DFT results

r2SCAN+U gives triclinic Ni₁₃MnO₁₄ (space group P1̄) a maximum local magnetic moment of 4.17 μB, a magnetization of 0.13 T and a min(E_non-FM) − EFM of -104 meV per magnetic atom. r2SCAN+U predicts that orthorhombic BaLa₂NiO₅ (space group Immm) has a maximum local magnetic moment of 1.63 μB, a magnetization of 0.00 T and a min(E_non-FM) − EFM of -51 meV per magnetic atom. r²SCAN predicts that orthorhombic Mn₂SnN₃ (space group Cmc2₁) has a maximum local magnetic moment of 3.47 μB, a magnetization of 0.00 T and a min(E_non-FM) − EFM of -89 meV per magnetic atom. r²SCAN gives trigonal PdPt₅ (space group P3̄m1) (remark: the magnetic order is undecided) a maximum local magnetic moment of 0.39 μB, a magnetization of 0.23 T, an abs(P(EF)) of 28 % and a min(E_non-FM) − EFM of 0.0 meV per magnetic atom.